Calculated properties

r2SCAN run on ThRu2P2 (thorium ruthenium phosphide) [No. 154] finished: G = 69 GPa, E-modulus = 183 GPa
r2SCAN run on ScMo2N3 (scandium molybdenum nitride) [No. 155] finished: bulk modulus = 315 GPa
r2SCAN run on HfBaNaSbO6 [No. 129], (110)-oriented surface (remark: may be polar) finished: surface energy σ = 1.29 J/m^2
r2SCAN run on intermetallic PdBi [No. 194], (11-22)-oriented surface, slab: large finished: meta-GGA (r2SCAN) adsorption energy for *H = 0.12 eV, CO adsorption energy using the regularized-restored SCAN (r²SCAN) functional = -0.93 eV, ΔE(H*) − ΔE(CO*) computed with r2SCAN = 1.05 eV
r2SCAN run on Sr4CuP3O12 [No. 122] finished: enthalpy of formation = -2.86 eV atom⁻¹
r2SCAN run on Ca4Ru6O19 [I23] finished: ρ = 4.76 g/cm3, E_compound − E_competing phases = 60 meV atom⁻¹, energy of cohesion = 5.17 eV atom⁻¹
the study of doping limits (r2SCAN, against HSE06's band edges) run on Na3CaCuMo3O12 [Ia-3] finished: n-type Fermi-level limit below E_C = 2.60 eV
r2SCAN run on TaNiAs (tantalum nickel arsenide) [No. 62], (111)-oriented surface, without spin polarization finished: vacuum work function = 4.44 eV